| Compound | System | Method | Remark | net unpaired spin on all magnesium atoms combined [electrons] | net unpaired spin on all oxygen atoms combined [electrons] |
|---|---|---|---|---|---|
| rock-salt MgO | Mg vacancy, charge state -1, S = 1/2, approximately C_4v symmetry | r2SCAN on HSE06 geometries | HSE06, which gave the structure, may spread the hole too far | -0.02 | 1.02 |